compound, system, method, remark, "infrared intensity (per cell, field normal to the surface) [km/mol]"
amorphous SiO2 with 4.1 OH per nm², "band of the wag of CH2 bonded to C and N (2 modes per cell) at the reacting site after the step O-H* + O-Hf(NEtMe)3* → (O)2Hf(NEtMe)2* + HNEtMe (earlier: Hf(NEtMe)4 binds at O-H and loses NEtMe as HNEtMe), 1.5 nm² cell", rev-vdW-DF2, "not checked against measurements; one small patch, and a learned potential made the glass; the product may have lower forms", 7.7
H–Si(100)(2×1) with one Si–H bond per dimer atom, "band of the antisymmetric C-H stretch of CH3 bonded to O (the higher in wavenumber of 2 such; 2 modes per cell) at the reacting site after the step Si-H* + Si(nPr)(OMe)3 → Si-Si(nPr)(OMe)2* + MeOH, 1.2 nm² per periodic cell", PBEsol, not checked against measurements; the product may have lower forms, 1.9